* monoclinic TiNb$_5$C$_5$ (C2/m, no. 12), (010) surface, outermost layer TiNb$_5$C$_5$, subsurface TiNb$_5$C$_5$: r²SCAN perpendicular relaxation of the outermost titanium atoms away from the slab's central plane -0.15 Å, perpendicular relaxation of the outermost niobium atoms away from the slab's central plane -0.13 Å
* orthorhombic Bi$_2$TiO$_5$ (Cmc2$_1$, no. 36), (110) surface, outermost layer Bi, subsurface O: r²SCAN perpendicular relaxation of the outermost bismuth atoms away from the slab's central plane -0.09 Å
* rhombohedral Co$_2$Ir$_3$ (R$\bar{3}$m, no. 166), (01$\bar{1}$2) surface, outermost layer Ir, subsurface Co, Ir and Co: r²SCAN perpendicular relaxation of the outermost iridium atoms away from the slab's central plane -0.10 Å
* monoclinic La$_3$BCCl$_3$ (P2$_1$/m, no. 11), (100) surface, outermost layer Cl, subsurface Cl and La: r²SCAN perpendicular relaxation of the outermost chlorine atoms away from the slab's central plane -0.01 Å
* monoclinic Rb$_3$BP$_2$ (C2/c, no. 15), (11$\bar{1}$) surface, outermost layer Rb, subsurface P: r2SCAN+rVV10 perpendicular relaxation of the outermost rubidium atoms away from the slab's central plane -0.27 Å
* rhombohedral TaS$_2$ (R$\bar{3}$m, no. 166), (0001) surface, outermost layer S, subsurface Ta: r2SCAN+rVV10 perpendicular relaxation of the outermost sulfur atoms away from the slab's central plane 0.03 Å
* monoclinic SrNb$_2$O$_6$ (P2$_1$/c, no. 14), (012) surface, outermost layer 2 O, subsurface SrO$_2$: r²SCAN perpendicular relaxation of the outermost oxygen atoms away from the slab's central plane 0.04 Å
* tetragonal BaMg$_2$Bi$_2$ (I4/mmm, no. 139), (103) surface, outermost layer Mg, subsurface Bi: r2SCAN+rVV10 perpendicular relaxation of the outermost magnesium atoms away from the slab's central plane -0.11 Å
* Sc2Te3 (C2/m), (10-1) surface, ending in Sc2Te3 over Sc2Te3: r2SCAN+rVV10 perpendicular relaxation of the outermost scandium atoms away from the slab's central plane -0.18 Å
* orthorhombic ZrWMo (Imma, no. 74), (101) surface, outermost layer half a layer of Mo, subsurface Zr: r²SCAN perpendicular relaxation of the outermost molybdenum atoms away from the slab's central plane -0.28 Å
* orthorhombic Zn$_2$InPN$_4$ (Pmn2$_1$, no. 31), (110) surface, outermost layer In, subsurface N: r²SCAN perpendicular relaxation of the outermost indium atoms away from the slab's central plane -0.20 Å
* witherite (BaCO3) (Pnma), (100) surface, ending in CO3 over 2 Ba: r²SCAN perpendicular relaxation of the outermost oxygen atoms away from the slab's central plane -0.21 Å, perpendicular relaxation of the outermost carbon atoms away from the slab's central plane -0.20 Å
* tetragonal Cs$_2$SrV$_4$O$_{12}$ (P4/mmm, no. 123), (001) surface, outermost layer half a layer of Cs$_2$Sr, subsurface 4 O: r²SCAN perpendicular relaxation of the outermost strontium atoms away from the slab's central plane -2.00 Å
* triclinic C$_{12}$H$_{12}$BIN$_8$Pb (P$\bar{1}$, no. 2), (011) surface, outermost layer I (out of CNH$_3$I), subsurface H, Pb, C (out of C$_2$H), N, half a layer of H, CH (out of C$_2$H), NH, C, C$_2$N, CNH$_3$ (out of CNH$_3$I) and CH: r2SCAN+rVV10 perpendicular relaxation of the outermost iodine atoms away from the slab's central plane -0.44 Å
* tetragonal BaBi$_2$Nb$_2$O$_9$ (I4/mmm, no. 139), (102) surface, outermost layer NbO$_3$, subsurface Bi: r²SCAN perpendicular relaxation of the outermost niobium atoms away from the slab's central plane 0.11 Å
* monoclinic CuBS$_2$ (P2$_1$, no. 4), (001) surface, outermost layer CuS, subsurface B: r²SCAN perpendicular relaxation of the outermost copper atoms away from the slab's central plane -0.31 Å, perpendicular relaxation of the outermost sulfur atoms away from the slab's central plane 0.11 Å
* monoclinic CaLa$_2$PtO$_6$ (P2$_1$/c, no. 14), (10$\bar{1}$) surface, outermost layer O, subsurface O, O and La: r²SCAN perpendicular relaxation of the outermost oxygen atoms away from the slab's central plane -0.30 Å
* orthorhombic SnS (Cmc2$_1$, no. 36), (010) surface, outermost layer Sn, subsurface S: r2SCAN+rVV10 perpendicular relaxation of the outermost tin atoms away from the slab's central plane 0.00 Å
* B2 MgPd, (100) surface, outermost layer half a layer of Pd, subsurface Mg: r²SCAN perpendicular relaxation of the outermost palladium atoms away from the slab's central plane -0.19 Å
* ZrPd2 (I4/mmm), (101) surface, ending in Pd over Zr: r²SCAN perpendicular relaxation of the outermost palladium atoms away from the slab's central plane -0.14 Å
* monoclinic Ca$_2$B$_6$O$_{11}$ (P2$_1$/c, no. 14), (010) surface, outermost layer O, subsurface Ca, O and BO: r²SCAN perpendicular relaxation of the outermost oxygen atoms away from the slab's central plane 0.10 Å
* Ba2TaO5 (Pnma), (101) surface, ending in 2 O over Ba: r²SCAN perpendicular relaxation of the outermost oxygen atoms away from the slab's central plane -0.12 Å
* barite-type BaBeF$_4$, (001) surface, outermost layer F, subsurface F and Ba: r²SCAN perpendicular relaxation of the outermost fluorine atoms away from the slab's central plane -0.11 Å
* tetragonal CaZn$_2$Ge$_2$ (I4/mmm, no. 139), (101) surface, outermost layer half a layer of Ca, subsurface Zn: r²SCAN perpendicular relaxation of the outermost calcium atoms away from the slab's central plane -0.38 Å